Computed values

DFT (r2SCAN) predicts that tetragonal CeZn2Al2 in I4/mmm has an average partial charge on cerium by Bader partitioning of 1.40 e, an average partial charge on zinc by Bader partitioning of -1.36 e and an average partial charge on aluminum by Bader partitioning of 0.66 e.
r²SCAN+rVV10 predicts that monoclinic CsSbCl4 in C2/m has an average partial charge on cesium by Bader partitioning of 0.88 e, an average partial charge on antimony by Bader partitioning of 1.70 e and an average partial charge on chlorine by Bader partitioning of -0.65 e.
DFT (r2SCAN) gives CeMgSi2 in I41/amd an average partial charge on cerium by Bader partitioning of 1.38 e, an average partial charge on magnesium by Bader partitioning of 1.37 e and an average partial charge on silicon by Bader partitioning of -1.38 e.
r²SCAN+rVV10 predicts that triclinic Rb2AgNp3S8 in P1 has an average partial charge on rubidium by Bader partitioning of 0.84 e, an average partial charge on silver by Bader partitioning of 0.49 e, an average partial charge on neptunium by Bader partitioning of 2.03 e and an average partial charge on sulfur by Bader partitioning of -1.03 e.
DFT (r2SCAN) gives triclinic FeV2S4 in P1 an average partial charge on iron by Bader partitioning of 1.16 e, an average partial charge on vanadium by Bader partitioning of 1.48 e and an average partial charge on sulfur by Bader partitioning of -1.03 e.
r²SCAN+rVV10 predicts that rhombohedral Ag3Sc3ZrTe8 in R-3m has an average partial charge on silver by Bader partitioning of 0.32 e, an average partial charge on scandium by Bader partitioning of 1.68 e, an average partial charge on zirconium by Bader partitioning of 1.85 e and an average partial charge on tellurium by Bader partitioning of -0.98 e.
r²SCAN+rVV10 predicts that orthorhombic PoO(OH)2 in P212121 has an average partial charge on polonium by Bader partitioning of 2.49 e, an average partial charge on oxygen by Bader partitioning of -1.25 e and an average partial charge on hydrogen by Bader partitioning of 0.63 e.
r²SCAN+U+rVV10 predicts that Cs3CoBr5 in I4/mcm has an average partial charge on cesium by Bader partitioning of 0.84 e, an average partial charge on cobalt by Bader partitioning of 1.07 e and an average partial charge on bromine by Bader partitioning of -0.72 e.
DFT (r2SCAN) predicts that tetragonal CaRuIrGa2 in P4/nmm has an average partial charge on calcium by Bader partitioning of 1.43 e, an average partial charge on ruthenium by Bader partitioning of -0.54 e, an average partial charge on iridium by Bader partitioning of -1.50 e and an average partial charge on gallium by Bader partitioning of 0.31 e.
DFT (r2SCAN) gives tetragonal FeNiRh4In2 in P4/mmm an average partial charge on iron by Bader partitioning of 0.73 e, an average partial charge on nickel by Bader partitioning of 0.23 e, an average partial charge on rhodium by Bader partitioning of -0.59 e and an average partial charge on indium by Bader partitioning of 0.69 e.
DFT (r2SCAN) gives monoclinic CrP4 in Cc an average partial charge on chromium by Bader partitioning of 0.97 e and an average partial charge on phosphorus by Bader partitioning of -0.24 e.
r²SCAN+rVV10 gives rock-salt AmSb an average partial charge on americium by Bader partitioning of 1.30 e and an average partial charge on antimony by Bader partitioning of -1.30 e.